Crystal	Symmetry	System	Functional	Remark	WF [eV]	measured
Nb2TiC	P63/mmc, #194	(10-10) surface plane, 10.6 Å thin film	r2SCAN+SOC	-	3.40	-
WCo2Al	P4/mmm	(110) surface, 5.7 Å film	HSE06	-	4.70	-
MnHf2B2	P4/mbm, #127	(101) surface plane, 8.7 Å thin film	PBEsol	-	3.70	-
CoIr	Pnma, #62	(001) surface plane, 10.3 Å thin film	HSE06	doubtful	4.63	-
ZrHf2N	Cmmm, #65	(100) surface plane, 4.8 Å thin film	PBEsol	-	3.86	-
WSeTe	C2/m, #12	two-dimensional (2D) nanosheet, 1 layer thick	HSE06+D3(BJ)	-	4.66	-
NbPtAu	Cmcm	(001) surface, 6.9 Å film	MS1	-	4.93	-
In3Zr5	Fmmm, #69	(110) surface plane, 12.7 Å thin film	HSE06	-	4.13	-
HfTiN2	I41/amd	(001) surface, 6.5 Å film	HLE17	doubtful: the run may have ended in a false, metastable or unconverged electronic or spin state	3.38	-
Al3Ga2Mg2	C2/m, #12	(110) surface plane, 11.2 Å thin film	vdW-DF3-opt1	-	3.83	-
Ta3C2	R-3c, #167	(10-11) surface plane, 9.0 Å thin film	r2SCAN	-	3.63	-
TaHfSe	P4/nmm, #129	two-dimensional (2D) nanosheet, 2L	rVV10	-	4.19	-
AgMgSr	-	(100)-oriented film, ≈9-Å-thick layer with the outermost Ag substituted by Cd, indices in the ordered crystal's lattice basis	HSE12+SOC	-	3.03	-
TiMo	Pmmn	(010) surface, 11.0 Å film	PBEsol	-	3.62	-
Mo2CSi	P-6m2	(11-20) surface, 8.9 Å film	r2SCAN+SOC	-	4.23	-
AlGaSc	Pnma, #62	(100) surface plane, 9.9 Å thin film	r2SCAN+rVV10	-	2.82	-
Pt2MoSi2Ge	-	(010)-oriented film, ≈9-Å-thick layer with the outermost Si substituted by V, indices in the ordered crystal's lattice basis	HSE12s	-	3.78	-
CuAu3	-	(0001)-oriented film, ~12 Å thick ({0001} of the parent hexagonal lattice), outermost Au replaced by Pd	HSE06	-	4.94	-
Au (gold)	R-3m, #166	(0001) surface plane, 14.3 Å thin film	PBEsol+D3(BJ)	-	5.31	Au (phase not stated): work function = 5.1 eV (typical value, very clean surface)
VLuO3 perovskite	-	(100) surface plane, 8.3 Å thin film	PBEsol	-	3.51	-
PdIrHf2	Cmcm, #63	(010) surface plane, 9.6 Å thin film	PBEsol	-	3.86	-
LuNi	-	(010) film, about 8 Å thick	BEEF-vdW	-	3.81	-
Pd2AuBi4	R-3m	(10-11) surface, 11.8 Å film	HSE06	-	4.17	-
ZnAg4Ca5	P4/mmm, #123	(101) surface plane, 14.3 Å thin film	r2SCAN+rVV10	-	3.29	-
AlAg	P21/m, #11	(001) surface plane, 13.3 Å thin film	PBEsol	-	4.44	-
Ta2Ru	P4/mmm	(110) surface, 4.5 Å film	HSE06	-	4.51	-
Pd4SrSi4	-	(100)-oriented film, ≈8-Å-thick layer with the outermost Pd substituted by Ni, indices in the ordered crystal's lattice basis	PBEsol	-	4.25	-
Co2NbMg	-	(110)-oriented film, film thickness ~11 Å	PBEsol	-	4.31	-
Ag2Au5	C2/c, #15	(001) surface plane, 14.9 Å thin film	r2SCAN	-	4.68	-
Ag2Au5Pd2	-	(001)-oriented film, with a thickness of about 8 Å, orientation given in the ordered crystal's own axes	PBEsol	-	4.92	-
MoTa3	Imma, #74	(110) surface plane, 7.9 Å thin film	r2SCAN+SOC	-	3.98	-
Ni3Sr2	Immm, #71	(100) surface plane, 6.3 Å thin film	LDA	-	2.95	-